Simulation summary

DFT-r2SCAN run on Rb2PoCl6 (space group I4/m, tetragonal) finished: electron effective mass = 0.75 electron masses
r²SCAN+rVV10 run on strontium nickel tin nitride (SrNiSnN) (space group P4/nmm, tetragonal) (remark: doubtful) finished: density of states within about 0.2 eV of the Fermi level = 0.253 states/eV per atom
DFT (LDA) run on SnGe (space group F-43m), +1.5% biaxial strain in the (001) plane finished: density of states within about 0.2 eV of the Fermi level = 0.054 states/eV per atom, energy relative to the unstrained cell = 3.047 meV/atom, mean in-plane stress, positive in tension = 1.232 GPa
PET-OMAD-S (machine-learned potential) run on silver platinum gallium silicide (Ag4Pt2GaSi) (space group P-6m2, hexagonal) finished: volume = 16.8 Å³ per atom
PET-OMAD-S (machine-learned potential) run on ordered Nb0.25Ta0.75 (space group P4/mmm, tetragonal) (remark: without LO-TO splitting) finished: highest zone-center phonon = 192 cm⁻¹
r²SCANh run on silicon ditelluride (space group I-42d, tetragonal), [001] axis strained uniaxially by +0.8% finished: calculated band gap = 1.83 eV
DFT-r2SCAN run on rhombohedral BiFeO3 (space group R3c), -2% biaxial strain in the (10-10) plane finished: magnetic moment = 0.00 μB per atom; vs experiment: BiFeO3 (perovskite): saturation moment per atom 0.01 μB (in a saturating field, 5 K, weak ferromagnetism of canted antiferromagnet, epitaxial film, SQUID magnetometry)
r²SCAN-L run on Heusler YPd2In finished: volume = 19.5 Å³ per atom
TM run on B2 PdAl, shear strain of +1.12% between the [110] and [001] directions finished: density of states within about 0.2 eV of the Fermi level = 0.320 states/eV per atom, mean Fermi velocity = 10.26 10⁵ m/s, energy relative to the unstrained cell = 0.540 meV/atom, shear stress = 1.121 GPa
DFT-PBEsol run on Cu2Al2S3Te (space group C2, monoclinic), (100) biaxial strain, ε∥ = +2.25%, ε⊥ = 0 (remark: doubtful) finished: mean electronic relative permittivity = 7.938, long-wavelength refractive index (mean over directions) = 2.817
vdW-DF2 run on indium strontium fluoride (In2SrF4) (space group I4/mmm, tetragonal) finished: volume = 21.5 Å³ per atom
DFT-HSE06 run on NbRuIrCu intermetallic (space group Pmmm, orthorhombic) (remark: without LO-TO splitting) finished: highest zone-center phonon = 231 cm⁻¹
r²SCAN+rVV10 run on TaFeCoPb (space group F-43m) finished: density of states within about 0.2 eV of the Fermi level = 0.417 states/eV per atom, mean Fermi velocity = 3.002 10⁵ m/s, spin polarisation near the Fermi level = -5.64 %, largest spin moment on one atom = 1.518 μB
DFT-PBEsol run on ordered Mg0.2Hg0.8Se (space group I-4m2, tetragonal) finished: bulk modulus = 50 GPa
HSE12s run on WRuCo2 intermetallic (space group P4/mmm, tetragonal) (remark: without LO-TO splitting) finished: highest zone-center phonon = 325 cm⁻¹
DFT-PBEsol run on CaCdSn (space group P63mc) (remark: without LO-TO splitting) finished: highest zone-center phonon = 201 cm⁻¹